Calculated properties

1. TaZn₂ (space group Cmmm), +1.6% axial strain along [001] at fixed cross-section: GGA-PBEsol mean distance to the nearest neighbour 2.727 Å, shortest distance from Ta to its first shell of neighbours 2.735 Å, longest distance from Ta to its first shell of neighbours 2.845 Å
2. CaPbF₄ (space group R3̄m): PBE0@PBE calculated smallest direct gap 7.051 eV
3. BaYbPBr (space group R3m), -2.4% uniaxial strain along [0001]: GGA-PBE (remark: 4f levels left out) energy relative to the unstrained cell 2.247 meV/atom, uniaxial stress, positive in tension -0.905 GPa
4. Fe₂CoNi₂ (space group I4mm): r²SCAN density of states within about 0.2 eV of the Fermi level 0.696 states/eV per atom, spin polarisation near the Fermi level -60.03 %, largest spin moment on one atom 2.759 μB
5. Cd₂Zn₃S₃Se₂ (space group R3m), +3% axial strain along [0001] at fixed cross-section: r2SCANh calculated band gap 2.12 eV
6. ScInGa₂Se₆ (space group R3): WC mean electron mass 0.07 m_e
7. La₂WS₆ (space group R3̄), at 4.5 GPa: optB88-vdW volume 21.0 Å³/atom
8. AlSn (space group Pm-3m): GGA-PBE volume 22.7 Å³/atom